S at the [-111] Σ13 (431) symmetric tilt grain boundary in bcc Mo, one solute per 1.01 nm² of boundary area / DFT-PBEsol (remark: only its sign in r2SCAN was checked against measurements) / ΔW_sep per solute atom (Rice-Wang), solute at the most stable site of either fracture surface, negative for embrittlement: -2.29 eV
silicon at the Σ9 (221)[1-10] symmetric tilt grain boundary in fcc rhodium, one solute per 0.87 nm² of boundary area / DFT-r2SCAN (remark: only its sign was checked against measurements; the host has moments that may be an artifact) / ΔW_sep per solute atom (Rice-Wang), solute at the most stable site of either fracture surface, negative for embrittlement: -0.42 eV / change in the Griffith work of interfacial separation due to the solute (most stable site on either fracture surface): -0.08 J/m^2
Cl on an Al site at the Σ5 (310)[001] symmetric tilt grain boundary of θ-phase CuAl₂, area per solute atom of 0.91 nm² / RPBE (remark: not checked against measurements) / Rice-Wang strengthening energy per solute atom (positive = strengthening, negative = embrittling), solute left at its as-cleaved site: -1.79 eV
Cl-doped Σ27(115)[1-10] STGB in fcc Cu, one solute per 1.00 nm² of boundary area / RPBE (remark: only its sign in r2SCAN was checked against measurements) / ΔW_sep per solute atom (Rice-Wang), solute at the most stable site of either fracture surface, negative for embrittlement: -3.37 eV
Sb substituting Si at the Σ3 (111)[1-10] symmetric tilt GB in Fm3̄m fluorite NiSi2, one solute per 0.88 nm² of boundary area / DFT-PBEsol (remark: not checked against measurements) / ΔW_sep per solute atom (Rice-Wang), solute at the most stable site of either fracture surface, negative for embrittlement: -0.50 eV
As substituting for Si at the coincidence interface of tetragonal MoSi2(110) with β-Si3N4(0001), one solute atom per 0.53 nm², matched at 3:1 surface cells, rotated by 29.9°, Si3N4 strained by 3.1% and 2.8% / RPBE (remark: the same calculation in r2SCAN missed its lab check; an idealized interface, with no sites tried inside the Si3N4; the fracture surfaces are metastable) / change in Griffith work of interfacial separation per solute atom (Rice-Wang, negative if embrittling), solute on the MoSi2 fracture surface: 0.04 eV
Mg substituting for Ni at the (110) twin boundary in MnP-type NiSi, one solute atom per 0.68 nm² / DFT-PBEsol (remark: not checked against measurements; the fracture surfaces are metastable) / ΔW_sep per solute atom (Rice-Wang), solute at the most stable site of either fracture surface, negative for embrittlement: -2.48 eV
Hg at the Σ7 (321)[-111] symmetric tilt grain boundary in fcc Al, one solute atom per 1.19 nm² / DFT-PBEsol (remark: only its sign in r2SCAN was checked against measurements) / Rice-Wang strengthening energy per solute atom (positive = strengthening, negative = embrittling), solute left at its as-cleaved site: -0.47 eV
Si at the Σ5 (001) twist grain boundary in fcc Ir, one solute atom per 0.74 nm² / RPBE (remark: only its sign in r2SCAN was checked against measurements) / Rice-Wang strengthening energy per solute atom (positive = strengthening, negative = embrittling), solute left at its as-cleaved site: -0.45 eV
interstitial N at the coincidence interface of tetragonal MoSi2(110) with bcc Ta(110), one solute atom per 1.06 nm², with Ta strained 1.4% and -3.1% to fit a 3:7 surface-cell match at 24.7° rotation / DFT-r2SCAN (remark: this method missed its lab check; an idealized interface, with no sites tried inside the Ta; the conductor would break within itself first) / Rice-Wang change in work of separation per solute atom, solute on the Ta fracture surface (negative if embrittling): -1.05 eV / change in work of separation per area for cleavage that leaves the solute on tantalum: -0.16 J/m^2
S substituting for Al at the coincidence interface of Al-terminated θ-CuAl2(001) with two sheets of graphene, one solute atom per 1.08 nm², matched at 3:20 surface cells, rotated by 15°, graphene strained by 3.5% and -0.4% / RPBE+D4 (remark: the same calculation in r2SCAN missed its lab check; an idealized interface, with no sites tried inside the graphene) / Rice-Wang strengthening energy per solute atom (negative if embrittling) with the solute on the graphene fracture surface: 4.25 eV
Co at the hcp Ru Σ7 (21-30)[0001] symmetric tilt GB, one solute per 0.61 nm² of boundary area / RPBE (remark: only its sign in r2SCAN was checked against measurements; the host has moments that may be an artifact) / ΔW_sep per solute atom (Rice-Wang), solute at the most stable site of either fracture surface, negative for embrittlement: -0.28 eV
Ti at the coincidence interface of Mo(110) with Ta-terminated WC-type TaN(0001), one solute atom per 1.05 nm², matched at 15:14 surface cells, rotated by 0.4°, TaN strained by 1.4% and -0.7% / RPBE (remark: the same calculation in r2SCAN missed its lab check; an idealized interface, with no sites tried inside the TaN) / Rice-Wang change in work of separation per solute atom, solute on the Mo fracture surface (negative if embrittling): -0.20 eV
Zr substituting for Al at the Σ5 (310)[001] symmetric tilt grain boundary in CsCl-type NiAl, one solute atom per 0.78 nm² / DFT-PBEsol (remark: not checked against measurements) / Rice-Wang strengthening energy per solute atom (positive = strengthening, negative = embrittling), solute left at its as-cleaved site: 0.31 eV
Sb substituting Si at the Σ3 (112)[1-10] symmetric tilt GB in Fm3̄m fluorite CoSi2, one solute per 1.04 nm² of boundary area / DFT-r2SCAN (remark: not checked against measurements; the fracture surfaces are metastable) / Rice-Wang strengthening energy per solute atom (positive = strengthening, negative = embrittling), solute left at its as-cleaved site: -1.55 eV / areal change in separation energy caused by the solute, with no solute rearrangement to other sites on the fracture surface: -0.24 J/m^2 / free-surface segregation energy ΔE_seg^FS in CoSi2, relative to the solute on a substitutional bulk site, with the solute where cleavage leaves it (negative = segregation favored): -2.23 eV
Al segregant at the coincidence interface between Cu(111) and β-Si3N4(0001), solute coverage 1 atom per 0.50 nm², 9:1 coincidence cell, 0° rotation, Si3N4 strained -0.3% and -0.3% / RPBE (remark: the same calculation in r2SCAN missed its lab check; an idealized interface, with no sites tried inside the Si3N4; the conductor would break within itself first; the fracture surfaces are metastable) / Rice-Wang change in work of separation per solute atom, solute on the Cu fracture surface (negative if embrittling): 0.48 eV
S at the coincidence boundary between Rh (111) and hexagonal wurtzite AlN (000-1) terminated by N, solute coverage 1 atom per 0.75 nm², 4:3 coincidence cell, 30° rotation, AlN strained -0.1% and -0.1% / RPBE (remark: the same calculation in r2SCAN missed its lab check; an idealized interface, with no sites tried inside the AlN) / Rice-Wang change in work of separation per solute atom, solute on the Rh fracture surface (negative if embrittling): -1.67 eV
interstitial C segregated to the tetragonal WSi2(110)/TiN(111) interface with N termination of the TiN, solute coverage 1 atom per 0.71 nm², 4:9 coincidence cell, 0.2° rotation, TiN strained 1.2% and 0.4% / RPBE (remark: the same calculation in r2SCAN missed its lab check; an idealized interface, with no sites tried inside the TiN) / change in Griffith work of interfacial separation per solute atom (Rice-Wang, negative if embrittling), solute on the TiN fracture surface: -0.08 eV
interstitial O at the coincidence interface of tetragonal MoSi2(110) with Ti-terminated TiN(111), one solute atom per 0.71 nm², matched at 4:9 surface cells, rotated by 0.1°, TiN strained by 0.9% and 0.6% / DFT-PBEsol (remark: the same calculation in r2SCAN missed its lab check; an idealized interface, with no sites tried inside the TiN; the conductor would break within itself first) / change in Griffith work of interfacial separation per solute atom (Rice-Wang, negative if embrittling), solute on the MoSi2 fracture surface: -0.81 eV
H segregant at the Σ3 (112)[1-10] STGB in bcc W, one solute per 0.74 nm² of boundary area / DFT-r2SCAN (remark: only its sign was checked against measurements) / ΔW_sep per solute atom (Rice-Wang), solute at the most stable site of either fracture surface, negative for embrittlement: -1.36 eV / change in the Griffith work of interfacial separation due to the solute (most stable site on either fracture surface): -0.30 J/m^2
Al-site Si at the commensurate NiAl(110)/TaN(0001) heterointerface, with TaN in the WC structure type and Ta-terminated, solute coverage 1 atom per 1.51 nm², 13:20 coincidence cell, 16.1° rotation, TaN strained 1.5% and -0.6% / RPBE (remark: the same calculation in r2SCAN missed its lab check; an idealized interface, with no sites tried inside the TaN; the conductor would break within itself first) / change in Griffith work of interfacial separation per solute atom (Rice-Wang, negative if embrittling), solute on the NiAl fracture surface: 0.43 eV
Mn at the coincidence interface of Ru(0001) with N-terminated TiN(111), one solute atom per 1.01 nm², matched at 16:13 surface cells, rotated by 13.9°, TiN strained by 0.3% and 0.3% / DFT-PBEsol (remark: the same calculation in r2SCAN missed its lab check; an idealized interface, with no sites tried inside the TiN) / change in Griffith work of interfacial separation per solute atom (Rice-Wang, negative if embrittling), solute on the TiN fracture surface: -0.47 eV
O segregated to the coincidence interface between Cu(001) and TiN(001), solute coverage 1 atom per 0.83 nm², 13:9 coincidence cell, 33.7° rotation, TiN strained 1.5% and 1.5% / DFT-PBEsol (remark: the same calculation in r2SCAN missed its lab check; an idealized interface, with no sites tried inside the TiN) / Rice-Wang change in work of separation per solute atom, solute on the Cu fracture surface (negative if embrittling): -1.21 eV
P at the Mo/SiO2 coincidence phase boundary, (110) plane of Mo against the O-terminated (0001) plane of α-quartz SiO2, solute coverage 1 atom per 1.19 nm², 17:6 coincidence cell, 4.7° rotation, SiO2 strained -0.9% and -4.3% / DFT-PBEsol (remark: the same calculation in r2SCAN missed its lab check; an idealized interface, with no sites tried inside the SiO2; the partner has distorted; the conductor would break within itself first; the fracture surfaces are metastable; the bare oxygen-rich face may have a lower form) / Rice-Wang change in work of separation per solute atom, solute on the Mo fracture surface (negative if embrittling): -1.87 eV
C solute at the CSL-matched Cu(111)‖Ti(0001) interface, one solute atom per 0.66 nm², with Ti strained -0.6% and -0.6% to fit a 4:3 surface-cell match at 30° rotation / DFT-r2SCAN (remark: this method missed its lab check; an idealized interface, with no sites tried inside the Ti; a lower, rearranged form isn't counted; the conductor would break within itself first) / Rice-Wang change in work of separation per solute atom, solute on the Cu fracture surface (negative if embrittling): 1.99 eV / change in work of separation per area for cleavage that leaves the solute on copper: 0.48 J/m^2
Co solute at the Ru(0001)∥bcc-Ta(110) CSL interface, one solute atom per 0.76 nm², with Ta strained 0.2% and -1.8% to fit a 6:5 surface-cell match at 19.5° rotation / DFT-PBEsol (remark: the same calculation in r2SCAN missed its lab check; an idealized interface, with no sites tried inside the Ta; the conductor would break within itself first) / Rice-Wang change in work of separation per solute atom, solute on the Ru fracture surface (negative if embrittling): 0.05 eV
interstitial H at the metastable form of the coincidence interface of C54 TiSi2(001) with N-terminated TiN(111), one solute atom per 1.38 nm², matched at 7:19 surface cells, rotated by 4.2°, TiN strained by -3.1% and -3.6%, with a the shortest axis and c the longest / DFT-r2SCAN (remark: this method missed its lab check; an idealized interface, with no sites tried inside the TiN; the clean interface may be only metastable; the fracture surfaces are metastable; the host has moments that may be an artifact; the conductor would break within itself first) / change in Griffith work of interfacial separation per solute atom (Rice-Wang, negative if embrittling), solute on the TiN fracture surface: -1.38 eV / ΔW_sep (solute on the TiN fracture surface): -0.16 J/m^2
Mn at the Mo(110)/bcc Ta(110) coincidence interface, one solute atom per 0.63 nm², with Ta strained 1.1% and 1.1% to fit a 9:8 surface-cell match at 19.5° rotation / RPBE (remark: the same calculation in r2SCAN missed its lab check; an idealized interface, with no sites tried inside the Ta; an atom of the conductor has entered the other material) / Rice-Wang change in work of separation per solute atom, solute on the Ta fracture surface (negative if embrittling): -0.48 eV
P at the Rh(111)/TiN(111) coincidence interface with N-terminated TiN, solute coverage 1 atom per 1.00 nm², 16:13 coincidence cell, 13.9° rotation, TiN strained -0.4% and -0.4% / DFT-r2SCAN (remark: this method missed its lab check; an idealized interface, with no sites tried inside the TiN; the host has moments that may be an artifact) / Rice-Wang change in work of separation per solute atom, solute on the Rh fracture surface (negative if embrittling): -0.88 eV / change in work of separation per area for cleavage that leaves the solute on rhodium: -0.14 J/m^2
interstitial F at the coincidence interface of Si-terminated NiSi2(111) with Ti-terminated TiN(111), solute coverage 1 atom per 0.88 nm², 7:12 coincidence cell, 10.9° rotation, TiN strained -2.8% and -2.8% / DFT-r2SCAN (remark: this method missed its lab check; an idealized interface, with no sites tried inside the TiN; the conductor would break within itself first) / change in Griffith work of interfacial separation per solute atom (Rice-Wang, negative if embrittling), solute on the TiN fracture surface: -2.52 eV / ΔW_sep (solute on the TiN fracture surface): -0.46 J/m^2
Mo at the coincidence interface of Rh(111) with β-Si3N4(0001), one solute atom per 1.56 nm², matched at 25:3 surface cells, rotated by 30°, Si3N4 strained by 2% and 2% / DFT-r2SCAN (remark: this method missed its lab check; an idealized interface, with no sites tried inside the Si3N4; the host has moments that may be an artifact; includes a transfer of charge that parted faces wouldn't have) / change in Griffith work of interfacial separation per solute atom (Rice-Wang, negative if embrittling), solute on the Si3N4 fracture surface: 2.21 eV / ΔW_sep (solute on the Si3N4 fracture surface): 0.23 J/m^2
Cu_Al at the Σ3 (111)[1-10] STGB in CsCl-type RhAl, one solute per 0.61 nm² of boundary area / DFT-PBEsol (remark: not checked against measurements; the fracture surfaces are metastable) / ΔW_sep per solute atom (Rice-Wang), solute at the most stable site of either fracture surface, negative for embrittlement: 0.60 eV